DFT results

| Compound | Symmetry | Theory | Remark | m_e* [mₑ] |
|---|---|---|---|---|
| Ca2AlVO6 | Fm-3m | AM05 | doubtful | 1.13 |